DFT results

| Formula | Symmetry | System | Functional | Remark | Result |
|---|---|---|---|---|---|
| monoclinic SnPtS2Te2 | P2/m | -3.6% uniaxial deformation along [100] | optB88-vdW | - | min. optical phonon freq. at Γ (imag. as negative) 69.60 cm-1 |
| CuAgGe2N2O2 | Pm | - | MACE-MPA-0 (machine-learned potential) | - | min. optical phonon freq. at Γ (imag. as negative) 61.87 cm-1 |
| CO2 | Pa-3 | at 4 GPa | PET-OMAD-S+D3(BJ) (machine-learned potential) | - | min. optical phonon freq. at Γ (imag. as negative) 99.23 cm-1 |
| tetragonal AuMgCu2 | P4/mmm | - | DFT (PBEsol) | - | min. optical phonon freq. at Γ (imag. as negative) 116.5 cm-1; phonon resistivity ρph perpendicular to c at T = 300 K 4.157 μΩ cm; c-axis ρe-ph at 300 K 4.129 μΩ cm; λep 0.229; mean free path le of conduction electrons at 300 K 20.16 nm |
| cubic MgHfPd2 | Fm-3m | +3% biaxial strain parallel to (111) | hybrid DFT (HSE06) | - | min. optical phonon freq. at Γ (imag. as negative) 74.31 cm-1 |
| In3AlAs4 | P3m1 | -0.75% biaxial strain in the (0001) plane | DFT (r2SCAN) | - | min. optical phonon freq. at Γ (imag. as negative) 37.92 cm-1 |
| rhombohedral Y6WO12 | R-3 | -2.4% uniaxial deformation along [0001] | hybrid DFT (HSE06) | - | min. optical phonon freq. at Γ (imag. as negative) 111.1 cm-1 |
| SnCuGe | F-43m | - | DFT-LDA | - | min. optical phonon freq. at Γ (imag. as negative) 124.3 cm-1 |
| Zr3NiO | Cmcm | +2% biaxial strain in the (001) plane | DFT (r2SCAN) | - | min. optical phonon freq. at Γ (imag. as negative) 84.79 cm-1 |
| cubic VIrGe | F-43m | - | DFT (PBEsol) | - | min. optical phonon freq. at Γ (imag. as negative) 217.6 cm-1; extraordinary minus ordinary refractive index 0.000 |
| tetragonal LaMn2Si2 | I4/mmm | - | hybrid DFT (HSE06) | doubtful | min. optical phonon freq. at Γ (imag. as negative) 137.3 cm-1 |
| BaSnS2 | P21/m | - | DFT (PBEsol) | - | min. optical phonon freq. at Γ (imag. as negative) 27.87 cm-1 |
| Pb3Zn2Te5 | I-4m2 | on the lattice of Hg3Zn2Te5 | DFT (r2SCAN) | - | min. optical phonon freq. at Γ (imag. as negative) -54.12 cm-1 |
| tetragonal CaNb2Ir2 | I4/mmm | - | MACE-MPA-0 (machine-learned potential) | - | min. optical phonon freq. at Γ (imag. as negative) 100.6 cm-1 |
| hexagonal NbMoRuC | P-6m2 | - | DFT (PBEsol) | - | min. optical phonon freq. at Γ (imag. as negative) 58.36 cm-1; phonon resistivity ρph perpendicular to c at T = 300 K 30.26 μΩ cm; c-axis ρe-ph at 300 K 52.72 μΩ cm; λep 0.689; mean free path le of conduction electrons at 300 K 2.921 nm |
| rhombohedral Al5As2Bi3 | R3m | constrained to the Al5As2Sb3 lattice | PET-OMat-S (machine-learned potential) | - | min. optical phonon freq. at Γ (imag. as negative) 26.74 cm-1 |
| triclinic RbScGeBr3Cl3 | P1 | - | DFT (PBEsol) | - | min. optical phonon freq. at Γ (imag. as negative) 24.03 cm-1; mean high-frequency relative permittivity 3.549; n∞ (orientational average) 1.884 |
| Ga5N4As | Imm2 | - | DFT (PBEsol) | - | min. optical phonon freq. at Γ (imag. as negative) 80.32 cm-1 |
| Cs2CdSnCl6 | Fm-3m | - | DFT (PBEsol) | - | min. optical phonon freq. at Γ (imag. as negative) -25.17 cm-1; mean high-frequency relative permittivity 4.085; n∞ (orientational average) 2.021; extraordinary minus ordinary refractive index 0.000 |
| Sc2InAl2N5 | R3m | - | SevenNet-0+D3(BJ) (machine-learned potential) | - | min. optical phonon freq. at Γ (imag. as negative) 103.6 cm-1 |
| AgCu2SbTe4 | I-42m | +1.5% biaxial strain in the (110) plane | DFT (r2SCAN) | - | min. optical phonon freq. at Γ (imag. as negative) 39.65 cm-1 |
| tetragonal InSn | P4/mmm | -2% uniaxial deformation along [100] | SevenNet-0 (machine-learned potential) | - | min. optical phonon freq. at Γ (imag. as negative) 16.59 cm-1 |
| kesterite copper cadmium germanium selenide | - | - | DFT-LDA | - | min. optical phonon freq. at Γ (imag. as negative) 54.85 cm-1 |
| orthorhombic Sr2YScAg4Zn2 | C222 | - | hybrid DFT (HSE06) | - | min. optical phonon freq. at Γ (imag. as negative) 21.58 cm-1 |